Task: estimate the r2SCAN result for BiScO3 in P21/c.
Answer: calculated direct band gap deformation potential ∂Eg,dir/∂ln V 2.16 eV and bulk modulus 80.2 GPa